Calculated properties

r²SCAN gives PdTe (Fm-3m) a Fermi-level density of states of 0.56 per eV per atom. r²SCAN predicts that InTiSe₂ (R3m, no. 160) has a Fermi-level density of states of 0.58 per eV per atom.